{"compound": "monoclinic Ca₄Si₂O₇F₂", "space_group": "P2₁/c, No. 14", "system": "substitutional P on the Si site (P_{Si}), site 4e at 0.35 0.69 0.88, in the growth that favours it most", "method": "r2SCAN with HSE06 band edges", "formation energy with Fermi level at valence band top (charge +1) [eV]": -3.44, "formation energy with Fermi level at valence band top (charge -1) [eV]": 6.53}
{"compound": "chalcopyrite BeSiAs₂", "system": "native As interstitial (Asᵢ)", "method": "DD-RSH-CAM", "remark": "further charges may be stable", "transition level above valence band (+1/-1) [eV]": 1.00, "transition level below conduction band (+1/-1) [eV]": 0.68}
{"compound": "orthorhombic HoZn₃(101) surface", "space_group": "Pnma, No. 62", "system": "HoZn-terminated, with Zn beneath", "method": "DFT-r2SCAN", "outer atoms move out from slab middle (Zn) [Å]": 0.02, "outer atoms move out from slab middle (Ho) [Å]": -0.20}
{"compound": "tetragonal SrCuF₄(112) surface", "space_group": "I4/mcm, No. 140", "system": "F-terminated, with 2 F, F and Sr₂Cu₂ beneath", "method": "DFT-r2SCAN", "filled surface states above valence top [eV]": 0.46, "empty surface states below conduction bottom [eV]": 1.26, "tensile surface stress averaged over directions [N/m]": 1.2}
{"compound": "monoclinic BaSi(PO₄)₂(001) surface", "space_group": "C2/m, No. 12", "system": "terminated by a half-occupied layer of Ba, with O beneath, from the bulk band edges", "method": "DFT-r2SCAN", "ionization energy [eV]": 3.90}
{"compound": "monoclinic RbZn(HSeO₃)₂Cl", "space_group": "P2/c, No. 13", "system": "H monovacancy (V_{H})", "method": "r2SCAN with HSE06 band edges", "remark": "further charges may be stable", "transition level above valence band (0/-1) [eV]": 2.40, "transition level below conduction band (0/-1) [eV]": 3.50}
{"compound": "W2MoSe6", "space_group": "P-6m2", "system": "W on Mo's site, in the growth that favours it most", "method": "r2SCAN+rVV10 with HSE06 band edges", "formation energy with Fermi level in mid gap [eV]": 0.01}
{"compound": "Ba5Si3", "space_group": "P4/ncc", "system": "(100) surface, ending in Ba over Ba and Si", "method": "DFT-r2SCAN", "tensile surface stress averaged over directions [N/m]": 0.4}
{"compound": "monoclinic Lu₂WO₆", "space_group": "P2/c, No. 13", "system": "neutral W monovacancy (V_{W}), W-rich", "method": "DFT-r2SCAN", "defect formation energy [eV]": 14.20}
{"compound": "wurtzite ZnO", "system": "diffusion of interstitial K, q=+1", "method": "CCSD(T) embedded in RPA+", "remark": "this method missed its lab check", "migration barrier (within the (0 0 1) plane) [eV]": 0.41}
{"compound": "orthorhombic La₂Se₂S(010) surface", "space_group": "Cmc2₁, No. 36", "system": "Se-terminated, with La beneath", "method": "r2SCAN+rVV10", "outer atoms move out from slab middle (Se) [Å]": -0.07}
{"compound": "Sr2CuGaO3S", "space_group": "P4/nmm", "system": "Si on Ga's site, in the growth that favours it most", "method": "r2SCAN with HSE06 band edges", "formation energy with Fermi level at valence band top (charge +1) [eV]": 1.45, "formation energy with Fermi level at valence band top (charge 0) [eV]": 3.49}
{"compound": "Sr2MgAs2", "space_group": "Cmc21", "system": "Fe on Mg's site", "method": "r2SCAN+rVV10 with HSE06 band edges", "transition level above valence band (+1/0) [eV]": 0.60, "transition level below conduction band (+1/0) [eV]": 1.25, "transition level above valence band (0/-1) [eV]": 1.44, "transition level below conduction band (0/-1) [eV]": 0.41}
{"compound": "monoclinic FeO(111̄) surface", "space_group": "C2/c, No. 15", "system": "O-terminated, with 2 Fe beneath", "method": "r2SCAN+U", "surface energy [J/m2]": 1.39}
{"compound": "tetragonal CuMg₂GaS₄", "space_group": "I4̄2m, No. 121", "system": "substitutional Li on the Mg site (Li_{Mg})", "method": "r2SCAN with HSE06 band edges", "remark": "further charges may be stable", "zero phonon line (electron capture at charge 0) [eV]": 2.23, "relaxation energy (electron capture at charge 0) [eV]": 0.22, "mean phonon energy (electron capture at charge 0) [meV]": 36, "lower bound on the Huang Rhys factor (electron capture at charge 0)": 6.0, "classical barrier to nonradiative capture (electron capture at charge 0) [eV]": 4.65, "emission peak if radiative (electron capture at charge 0) [eV]": 2.01}
{"compound": "defect chalcopyrite ZnGa₂Se₄", "space_group": "I4̄, No. 82", "system": "substitutional Pr on the Zn site (Pr_{Zn})", "method": "r2SCAN with HSE06 band edges", "emission width at 300 K (hole capture at charge -1) [eV]": 0.46}